Computed values

At the r2SCAN level, a random alloy of Au3In0.75Sc0.25 (Pmmn) shows a mixing energy of 6.4 meV/atom, an interaction parameter of 0.138 eV per shared site, a density of 15.64 g/cm³ and a volume above Vegard's law of -0.1 %. At the r²SCAN+rVV10 level, a randomly substituted solid solution of Cd0.629Zn0.371Te (F-43m) shows a mixing energy of 8.2 meV/atom, an interaction parameter of 0.070 eV per shared site, a density of 5.77 g/cm³ and a volume above Vegard's law of -0.3 %. According to r2SCAN, a randomly substituted solid solution of MoCrB (I4/mcm) has a mixing energy of 58.9 meV/atom, an interaction parameter of 0.354 eV per shared site, a density of 8.15 g/cm³ and a volume above Vegard's law of 1.5 %. According to r²SCAN+rVV10, a random alloy of SnSe1.889Te0.111 (P-3m1) has a mixing energy of 4.1 meV/atom, an interaction parameter of 0.117 eV per shared site, a density of 5.84 g/cm³ and a volume above Vegard's law of 0.4 %. According to r2SCAN, a randomly substituted solid solution of SrZr0.5Ru0.5O3 (Pnma) has a mixing energy of 4.4 meV/atom, an interaction parameter of 0.089 eV per shared site, a net spin moment of 0.20 μB/atom, a density of 5.92 g/cm³ and a volume above Vegard's law of 0.0 %. According to r²SCAN+rVV10, a randomly substituted solid solution of CdTe0.629Se0.371 (F-43m) has a mixing energy of 9.1 meV/atom, an interaction parameter of 0.078 eV per shared site, a density of 5.73 g/cm³ and a volume above Vegard's law of -0.2 %. At the r²SCAN+rVV10 level, a randomly substituted solid solution of Sn0.952Mo0.048S2 (P-3m1) shows a mixing energy of 10.7 meV/atom, an interaction parameter of 0.707 eV per shared site, a net spin moment of 0.03 μB/atom, a density of 4.38 g/cm³ and a volume above Vegard's law of 0.7 %. At the r2SCAN level, a random alloy of Cd0.5Sr0.5CN2 (R-3m) shows a mixing energy of 13.5 meV/atom, an interaction parameter of 0.215 eV per shared site, a density of 3.88 g/cm³ and a volume above Vegard's law of -0.8 %. At the r2SCAN level, a randomly substituted solid solution of Nb0.5V0.5Al3 (I4/mmm) shows a mixing energy of 7.6 meV/atom, an interaction parameter of 0.122 eV per shared site, a density of 4.20 g/cm³ and a volume above Vegard's law of 0.2 %. At the r²SCAN+rVV10 level, a randomly substituted solid solution of Hf0.63Zr0.37Se2 (P-3m1) shows a mixing energy of 0.4 meV/atom, an interaction parameter of 0.005 eV per shared site, a density of 6.64 g/cm³ and a volume above Vegard's law of 0.0 %. At the r2SCAN level, a randomly substituted solid solution of Mo0.75Cr0.25P4 (C2/c) shows a mixing energy of 11.6 meV/atom, an interaction parameter of 0.310 eV per shared site, a net spin moment of 0.00 μB/atom, a density of 4.33 g/cm³ and a volume above Vegard's law of -0.4 %. At the r2SCAN level, a randomly substituted solid solution of CuIn0.5B0.5S2 (I-42d) shows a mixing energy of 69.8 meV/atom, an interaction parameter of 1.116 eV per shared site, a density of 4.54 g/cm³ and a volume above Vegard's law of 0.1 %.